Calculated properties

Within r2SCAN+rVV10 with HSE06 band edges, Fm-3m AgBr(100) on Fm-3m PbS(100) is found to have a valence band offset (film relative to the substrate) of -0.788 eV and a conduction band offset (film relative to the substrate) of 0.713 eV.
F-43m ZnSe(110) on P3121 BaZnO2(01-12) was studied in r2SCAN+rVV10 with HSE06 band edges, where its valence band offset (film relative to the substrate) equals 0.862 eV and its conduction band offset (film relative to the substrate) equals -0.777 eV.
R-3 CaMgC2O6(10-11) on P21/c TaON(100) was studied in r2SCAN+rVV10 with HSE06 band edges, where its valence band offset (film relative to the substrate) equals -1.61 eV and its conduction band offset (film relative to the substrate) equals 2.51 eV.
Immm Rb2PtS2(011) on C2/m As2Te3(201) was studied in r2SCAN+rVV10 with HSE06 band edges, where its valence band offset (film relative to the substrate) equals 0.227 eV and its conduction band offset (film relative to the substrate) equals 1.97 eV.
Within r2SCAN+rVV10 with HSE06 band edges, the LiC(101) [Immm]/AlN(10-10) [P6_3mc] heterojunction is found to have a valence band offset (film relative to the substrate) of -0.600 eV and a conduction band offset (film relative to the substrate) of -1.60 eV.
the SrBi2O4(100) [C2/m]/AlSb(110) [F-43m] heterojunction was studied in r2SCAN+rVV10 with HSE06 band edges, where its valence band offset (film relative to the substrate) equals -3.34 eV and its conduction band offset (film relative to the substrate) equals -1.36 eV.
the BaSe(100) [Fm-3m]/NaLuS2(0001) [R-3m] heterojunction was studied in r2SCAN+rVV10 with HSE06 band edges, where its valence band offset (film relative to the substrate) equals -0.0219 eV and its conduction band offset (film relative to the substrate) equals -0.602 eV.
Within r2SCAN+rVV10 with HSE06 band edges, the GeTe(100) [Fm-3m]/CaSe(100) [Fm-3m] heterojunction is found to have a valence band offset (film relative to the substrate) of 1.57 eV and a conduction band offset (film relative to the substrate) of -0.995 eV.
Within r2SCAN+rVV10 with HSE06 band edges, the ZnS(110) [F-43m]/NaI(110) [Fm-3m] heterojunction, fit 3 is found to have a valence band offset (film relative to the substrate) of -0.0402 eV and a conduction band offset (film relative to the substrate) of -1.10 eV.
the TmN(100) [Fm-3m]/SnO2(100) [P4_2/mnm] heterojunction was studied in r2SCAN+rVV10 with HSE06 band edges (remark: 4f levels left out), where its valence band offset (film relative to the substrate) equals 3.16 eV and its conduction band offset (film relative to the substrate) equals 1.24 eV.
Within r2SCAN+rVV10 with HSE06 band edges, the SiO2(110) [I-42d]/BeSe(110) [F-43m] heterojunction is found to have a valence band offset (film relative to the substrate) of -3.24 eV and a conduction band offset (film relative to the substrate) of 1.25 eV.
Within r2SCAN+rVV10 with HSE06 band edges, the SiC2N4(110) [Pn-3m]/Y2SiO5(20-1) [C2/c] heterojunction is found to have a valence band offset (film relative to the substrate) of 0.137 eV and a conduction band offset (film relative to the substrate) of -0.860 eV.
Within r2SCAN+rVV10 with HSE06 band edges, the Ba2BiSbO6(11-20) [R-3]/MoSe2(0001) [P6_3/mmc] heterojunction is found to have a valence band offset (film relative to the substrate) of -0.429 eV and a conduction band offset (film relative to the substrate) of 0.871 eV.
Within r2SCAN+rVV10 with HSE06 band edges, the KN3(100) [I4/mcm]/CdS(10-10) [P6_3mc] heterojunction is found to have a valence band offset (film relative to the substrate) of -0.720 eV and a conduction band offset (film relative to the substrate) of 2.61 eV.
Within r2SCAN+rVV10 with HSE06 band edges, Fm-3m SnTe(100) on R-3m GeSb2Te4(0001), fit 2 is found to have a valence band offset (film relative to the substrate) of 0.507 eV and a conduction band offset (film relative to the substrate) of 0.534 eV.
the KF(100) [Fm-3m]/Na3PaF8(001) [I4/mmm] heterojunction was studied in r2SCAN+rVV10 with HSE06 band edges, where its valence band offset (film relative to the substrate) equals 0.669 eV and its conduction band offset (film relative to the substrate) equals 2.76 eV.